Crystal & Space group & Case & Functional & Result \\
\hline
orthorhombic GeS2Sc3 & Immm, No. 71 & - & r2SCAN, harmonic & top of the phonon spectrum by r2SCAN 296 cm⁻¹; lowest phonon among the waves that double the cell (negative if imaginary) by r2SCAN 86 cm⁻¹; ratio of the lowest phonon gap's upper edge to its lower (1 if there is no gap) by r2SCAN 1; root-mean-square displacement of Ge along one axis at 0 K by r2SCAN 0.038 Å; mean frequency of Ge's vibrations by r2SCAN 189 cm⁻¹; mean force constant of Ge by r2SCAN 172 N/m \\
MgIn3N4 & P-43m & (331) surface & r2SCAN+rVV10 & surface energy 1.65 J/m² \\